Simulation summary

YSc₂MgPt₂ in P3̄m1 by r2SCAN => field gradient Vzz (Pt) 13.0 ×10²¹ V/m², field gradient's asymmetry (Pt) 0.00
AlSnSe in R3̄m, p-type carriers by HSE06 with spin–orbit coupling => highest power factor over relaxation time (600 K) 1.5 ×10¹⁰ W/(m K² s), highest power factor over relaxation time (900 K) 3.7 ×10¹⁰ W/(m K² s)
MgCo₄As₂ in P4₂/mnm by r2SCAN with spin–orbit coupling => magnetic anisotropy constant 0.21 MJ/m³, magnetic anisotropy energy 0.031 meV per magnetic atom, magnetic anisotropy field 0.86 T, magnetic hardness parameter 0.83, bound on the energy product 76 kJ/m³
ZnInGaO4 in R3m, Mn on Zn's site by r2SCAN with HSE06 band edges (remark: this method failed its lab check on such levels) => transition level above valence band (+3/+2) 0.96 eV
Sr₃Cu₂IrO₉ in P3̄m1 by r2SCAN => field gradient Vzz (Ir) -0.38 ×10²¹ V/m², field gradient's asymmetry (Ir) 0.00
Sr8Pt2In in C2/m by r2SCAN => field gradient Vzz (Pt) -4.05 ×10²¹ V/m², field gradient's asymmetry (Pt) 0.99
HfZrO₄ in P2₁, vacant Zr site by r2SCAN with HSE06 band edges => zero phonon line (electron capture at charge -3) 3.86 eV, relaxation energy (electron capture at charge -3) 1.51 eV, mean phonon energy (electron capture at charge -3) 56 meV, lower bound on the Huang Rhys factor (electron capture at charge -3) 27.2, classical barrier to nonradiative capture (electron capture at charge -3) 0.91 eV, emission peak if radiative (electron capture at charge -3) 2.35 eV
Mn₂RuIr in P4/mmm by r2SCAN => energy above hull 12 meV/atom
SrYCuTe₂S in Cmcm by r2SCAN with spin–orbit coupling (remark: The undoped crystal's own electrons and holes change the coefficient by 10 μV/K or more up to 10¹⁸ per cm³ at 900 K, and the second set's often at heavier doping and lower temperature too. Those values hang on the gap, and on giving electrons and holes the same relaxation time. r2SCAN usually makes a gap too narrow. HSE06 gives these bands a gap of 1.04 eV) => undoped Seebeck coefficient (c, 300 K) -389 μV/K
Ca₂Sb₂S₅ in P2₁/c by HSE06 with spin–orbit coupling => undoped conductivity over relaxation time (best conducting, 900 K) 8.4e-05 ×10¹⁸ per Ω m s, undoped conductivity over relaxation time (second, 900 K) 4.1e-05 ×10¹⁸ per Ω m s
sulvanite-type Cu₃NbTe₄, vanadium on the Nb site by DD-RSH-CAM => transition level above valence band (0/-1) 0.40 eV, transition level below conduction band (0/-1) 1.23 eV, transition level above valence band (-1/-2) 1.08 eV, transition level below conduction band (-1/-2) 0.55 eV
Sc₈MnAl₂ in Immm by r2SCAN with spin–orbit coupling => orbital moments (spins along c, Mn) 0.015 μB, orbital moments (spins along a, Mn) 0.011 μB
Ag₆W₃O₈(TeO₃)₄ in C2/c, Te antisite on the W site, Wyckoff site 8f, x = 0.16, y = 0.31, z = 0.34, chemical potentials fixed by the decomposition phases by r2SCAN with HSE06 band edges => formation energy with Fermi level at valence band top (charge 0) 0.47 eV, formation energy with Fermi level at valence band top (charge -1) 3.09 eV, formation energy with Fermi level at valence band top (charge -2) 4.82 eV
MgTa2N4 in Cmcm by HSE06 with spin–orbit coupling => undoped Seebeck coefficient (600 K) 47 μV/K
RaMn(PO₄)₂ in C2/m by r2SCAN with spin–orbit coupling => orbital moments (spins along [−0.63 0.10 1], Mn) -0.017 μB, orbital moments (spins along [1 −0.43 0.72], Mn) -0.018 μB
Pd₄Au₄In in I4/mmm, 197Au Mössbauer spectroscopy by r2SCAN => quadrupole splitting (Au) 0.63 mm/s, field gradient Vzz (Au) 5.97 ×10²¹ V/m², field gradient's asymmetry (Au) 0.04